Simulation summary

formula & functional & remark & lowest hopping diffusion barrier [eV] \\
\hline
single Ag adatom on 3% biaxially tensile-strained Cu(111) & r2SCAN+rVV10 & not checked against measurements & 0.051 \\